Computed values

When the (100) facet of IrNiGe₂ in Pmn2₁, No. 31 (3.6 Å thick) is calculated with r2SCAN, the density of states within about 0.2 eV of the Fermi level is 0.690 states/eV per atom.